| Formula | Symmetry | Method | Colour CIELAB (L*) | Colour CIELAB (a*) | Colour CIELAB (b*) | Colour CIELAB (C*) |
|---|---|---|---|---|---|---|
| Ba2Pd3ZnGe4 | P-4m2, tetragonal | r2SCAN meta-GGA | 80 | -3 | 14 | 15 |
| ordered Zr0.25Ti0.75Se2 | R-3m, rhombohedral | r2SCAN+rVV10 | 65 | 13 | 13 | 18 |
| BiPdSe | P213, cubic | r2SCAN meta-GGA | 76 | 3 | -1 | 3 |
| Rh5Zn2Al | I4/mmm, tetragonal | r2SCAN meta-GGA | 85 | 2 | 2 | 2 |
| V3AlH3 | Pm-3n, cubic | r2SCAN meta-GGA | 83 | -2 | 2 | 2 |
| LaPd3Al2 | Cmcm, orthorhombic | r2SCAN meta-GGA | 79 | 4 | 8 | 9 |
| CrNi2Pd | P4/mmm | r2SCAN meta-GGA | 81 | 1 | 7 | 7 |
| In2BiSe | I41/amd | r2SCAN+rVV10 | 79 | 1 | -5 | 5 |
| Y2Ir2Si | C2/c, monoclinic | r2SCAN meta-GGA | 72 | 6 | 1 | 6 |
| CoNi2AuN | P4/mmm | r2SCAN meta-GGA | 74 | 0.00 | 8 | 8 |
| Y3SnB | Pm-3m | r2SCAN meta-GGA | 72 | 3 | 2 | 4 |
| CsCdBi | P4/nmm, tetragonal | r2SCAN+rVV10 | 74 | -9 | 4 | 10 |